Simulation summary

Within PBE, LaLuY2N3F3 in Pm (remark: doubtful: the cell and its end members may not have kept one structure) is found to have a mixing enthalpy with respect to Pm La2Y2N3F3 and Pm Lu2Y2N3F3 of 14.97 meV/atom.
A sheet of Sn3Se2S4 in P-1 (2 layers) was studied in LDA, where its theoretical smallest direct gap equals 1.076 eV.
A neutral In-on-Ga antisite defect (site 1 of 3) in ordered In0.5Ga0.5As in P1, No. 1 (24-atom cell, chemical potentials of the pure elements) was studied in r2SCAN, where its E_form equals 0.0 eV.
Within PBE, a Ti-for-Zr substitution (site 3 of 3) in ordered Hf0.5Zr0.5N in P3m1, No. 156 (with 16.7% titanium) is found to have a density of electronic states g(E) within roughly 0.4 eV on either side of the Fermi level of 0.341 states/eV per atom.
Within PBE+D3(BJ), a rock salt LiCl(110) slab in Fm-3m, No. 225 (film thickness 3.6 Å) is found to have a theoretical band gap E_g of 5.3 eV. When bulk LiCl (NaCl structure, Fm-3m) is measured, the band gap is 9.5 eV (approximate value).
Within LDA, a P-for-Te substitution in a sheet of platinum telluride PtTe2 (with 7.14% phosphorus) (remark: doubtful) is found to have a total spin magnetic moment of the cell of 0.500 Bohr magnetons and a maximum spin magnetic moment on a single atom of 0.152 Bohr magnetons.
Within GFN1-xTB (tight binding), ordered Si0.5Ge0.5 in R3m, No. 160 is found to have a theoretical widest DOS gap near the Fermi level E_F of 0.373 eV and a theoretical HOMO-LUMO energy gap ΔE_HL of 0.373 eV. In the lab, Si0.5Ge0.5 (alloy, amorphous) shows an optical gap of 1.43 eV (film, hydrogenated a-Si,Ge:H, about 50 at.% Ge, magnetron sputtered, Tauc plot).
ordered Cd0.5Mg0.5Se0.375Te0.625 in Pm, No. 6 was studied in GLLB-SC, where its hole effective mass (harmonic mean over directions) equals 0.442 mₑ.